Computed values

Within mBEEF, trigonal Mo3Si5C8 [P3m1] is found to have a density of states N(E) averaged over approximately EF ± 0.4 eV of 0.328 states/eV per atom.
FeCoAl2 [P4/mmm] (P4/mmm order with 67% unlike pairs) was studied in r2SCAN+rVV10 (remark: doubtful), where its density of states N(E) averaged over approximately EF ± 0.4 eV equals 0.496 states/eV per atom, its DOS spin polarization near EF equals -50.59 %, its max. atomic spin moment ms equals 1.717 Bohr magnetons, its orbital contribution to the magnetic moment of the most magnetic element equals 0.041 Bohr magnetons and its ΔE relative to the P4/mmm ordered structure (33% unlike pairs) equals -15.81 meV per atom.